Simulation summary

r2SCAN predicts that the recoil ejection of AlCl from the surface of initially clean Al(100) with 6.3 Cl atoms added per nm² (kick along the outward normal to the group fragment of 1 Al and 1 Cl as a whole with ligands that it shared with its neighbours, which has 7 Al-Al and 1 Cl-Al bonds to the surface and whose Al lies 5.03 Å below the highest atom, 1.27 nm² cell at 0 K) has a mean length of its Al-Al bonds to the surface (before the kick) of 2.84 Å, a length of its Cl-Al bond to the surface (before the kick) of 2.22 Å, a Al-Cl bond length within the group (before the kick) of 2.61 Å, a total Bader charge of the group (before the kick) of -0.51 e, a Bader charge of the kicked Al (before the kick) of 0.35 e and a mean Bader charge of the Al bonded to it (before the kick) of 0.21 e.